Simulation summary

Compound & Symmetry & System & Method & Remark & Result \\
\hline
S$_{2}$Sc$_{5}$Se$_{6}$ & P2$_{1}$ & (0 0 1) surface & r²SCAN & - & adsorption energy of OH calculated with the r²SCAN functional -0.54 eV \\
Cs$_{2}$Pd$_{9}$Pt$_{4}$Rh$_{2}$Te$_{30}$ & Cm & (0 0 1) surface & r²SCAN & - & adsorption energy of OH calculated with the r²SCAN functional 0.54 eV; adsorption energy of OOH calculated with the r²SCAN functional 3.53 eV; r2SCAN adsorption energy difference (OH minus OOH) -2.98 eV \\
AlTi$_{2}$Zn & P4/mmm & slab: large & r²SCAN & −1.78 eV on another face & adsorption energy of OH calculated with the r²SCAN functional -2.65 eV \\
AuPd$_{3}$S$_{4}$ & P2/m & (0 0 1) surface, slab: large & r²SCAN & - & adsorption energy of OH calculated with the r²SCAN functional 0.49 eV; adsorption energy of OOH calculated with the r²SCAN functional 3.78 eV; r2SCAN adsorption energy difference (OH minus OOH) -3.28 eV \\
PtRhSbTe$_{3}$ & P2$_{1}$ & (0 0 1) surface, slab: large & r²SCAN & - & adsorption energy of OH calculated with the r²SCAN functional 0.63 eV; adsorption energy of OOH calculated with the r²SCAN functional 3.88 eV; r2SCAN adsorption energy difference (OH minus OOH) -3.25 eV \\
S$_{4}$Ti$_{3}$ & P6$_{3}$/m & slab: large & r²SCAN & −1.63 eV on another face & adsorption energy of OH calculated with the r²SCAN functional -1.90 eV \\
CsIr$_{3}$Pd$_{6}$Te$_{18}$ & P$\bar{3}$1m & (0001) surface, slab: large & r²SCAN & - & adsorption energy of OH calculated with the r²SCAN functional 0.43 eV; adsorption energy of OOH calculated with the r²SCAN functional 3.54 eV; r2SCAN adsorption energy difference (OH minus OOH) -3.11 eV \\
Ag$_{4}$Zn$_{3}$ & I4/mmm & (1 0 7) surface & r²SCAN & - & adsorption energy of OH calculated with the r²SCAN functional -0.39 eV; adsorption energy of OOH calculated with the r²SCAN functional 3.21 eV; r2SCAN adsorption energy difference (OH minus OOH) -3.6 eV \\
N$_{5}$Ti$_{4}$ & I4/m & slab: large & r²SCAN & −0.74 eV on another face & adsorption energy of OH calculated with the r²SCAN functional -0.52 eV \\
ScZrCu2As3 & R3m & (0001) surface & r²SCAN & - & adsorption energy of OH calculated with the r²SCAN functional 0.93 eV \\
Ir$_{2}$MgO$_{8}$Rh & Immm & (0 1 0) surface, slab: large & r²SCAN & - & adsorption energy of OH calculated with the r²SCAN functional 0.43 eV \\
Nb$_{3}$S$_{6}$Ti & Pmma & (1 0 0) surface, slab: large & r²SCAN & - & adsorption energy of OH calculated with the r²SCAN functional -2.37 eV \\
CuGe$_{2}$Hf$_{2}$Zn & Immm & (1 1 2) surface, slab: large & r²SCAN & - & adsorption energy of OH calculated with the r²SCAN functional -1.24 eV \\
GaNi$_{6}$O$_{8}$ & Fm$\bar{3}$m & (1 1 1) surface, slab: large & r²SCAN & - & adsorption energy of OH calculated with the r²SCAN functional 0.25 eV; adsorption energy of OOH calculated with the r²SCAN functional 3.04 eV; r2SCAN adsorption energy difference (OH minus OOH) -2.79 eV \\
In$_{2}$Zr & I4$_{1}$/amd & (1 1 6) surface, slab: large & r²SCAN & - & adsorption energy of OH calculated with the r²SCAN functional -1.59 eV; adsorption energy of N$_{2}$ calculated with the r²SCAN functional -1.04 eV; r2SCAN adsorption energy difference (OH minus N$_{2}$) -0.56 eV \\
Pd$_{4}$Ti$_{2}$Zn & I4/mmm & slab: large & r²SCAN & −1.45 eV on another face & adsorption energy of OH calculated with the r²SCAN functional -0.64 eV \\